Simulation summary

Q: What does TASK give for an O vacancy with added N near the interface of orthorhombic Hf0.5Zr0.5O2(100) on amorphous SiO2 (located 0.3 Å inside the orthorhombic Hf0.5Zr0.5O2 layer from interface 1) (remark: one site in one model; a metastable level in HSE06; the same calculation in HSE06 missed its lab check)?
A: The defect charge transition energy (0/-1) above the valence band edge of orthorhombic Hf0.5Zr0.5O2 is 1.35 eV.